Simulation summary

DD-PBE0 predicts that Cl on O's site in amorphous InGaZnO4 of low density (4.75 g/cm³) (at an O site originally bonded to Zn at 2.06 Å, In at 2.07 Å, In at 2.09 Å) (remark: a learned potential made the glass; not checked against measurements; one site in one model) has an energy change on filling the oxygen vacancy from ½Cl2 (charge 0 before and +1 after, Fermi level at the conduction band edge, negative if favourable) of -0.95 eV and an energy change on filling the oxygen vacancy from ½Cl2 (charge +2 before and +1 after, Fermi level at the conduction band edge, negative if favourable) of -3.35 eV.